DFT results

| formula | symmetry | case | method | remark | result |
|---|---|---|---|---|---|
| aqueous cleavage of the Si-O bond of Si(OH)2-O in the ring Si(OH)2O(Si(OH)2O)3 (a cluster model of SiO2) by water | - | pure water, 3 explicit water molecules added, via the associative pathway | r²SCAN-D4/SMD//B3LYP-D4 | this method missed its lab check | Gibbs energy of the product complex relative to the separated reactants (25 °C) -2.8 kJ/mol |
| monoclinic HfO2 | - | Mo substituting for Hf (Mo(Hf)), charge +2, atom: Hf with 7 O at 2.03 to 2.22 Å, 4.0 Å from the defect | r²SCAN ΔSCF | such values missed their lab check, which had only other elements; the frozen core may make Hf's shifts 10 to 20% too large | core-level Hf 4f binding-energy shift (relative to the perfect crystal) 0.56 eV; initial-state part of the Hf 4f shift (relative to the perfect crystal) 0.58 eV; final-state (screening) part of the Hf 4f shift (relative to the perfect crystal) -0.02 eV |
| wurtzite Al0.67Sc0.33N doped with 25% Ga on the cation sites | - | zero stress, single Al20Sc16Ga12N48 SQS, monodomain state | PBEsol | not checked against measurements | piezoelectric constant e33 2.27 C/m²; piezoelectric constant e31 -0.69 C/m²; piezoelectric constant e15 -0.27 C/m²; piezoelectric constant e31,f of a clamped film -2.11 C/m² |
| alpha-quartz SiO2 | P3221 | N interstitial (N(i)), net spin moment: 0 μB for charge -1, 1 μB for charge -2, metastable defect configuration for charge -1 | r2SCAN | a lower electronic state was found; one charge is never the lowest (negative U); such energies were too low in their lab check | vertical photoionization energy (electron release from charge -2) 3.98 eV; vertical emission energy if radiative (hole capture at charge -2) 2.62 eV |